DFT results

AuRuTe₄ (space group P2/m) by r2SCAN+rVV10 => volume per atom 26.2 Å³ per atom
V₆NiGe (space group Pm3̄) by DFT (r2SCAN) => volume per atom 12.9 Å³ per atom
Hf₂ZrNiPd₃As₄ (space group Pm) by DFT (r2SCAN) => volume per atom 17.6 Å³ per atom
Rb₂U₃TcO₁₂ (space group R3̄m) by DFT (r2SCAN) => volume per atom 17.9 Å³ per atom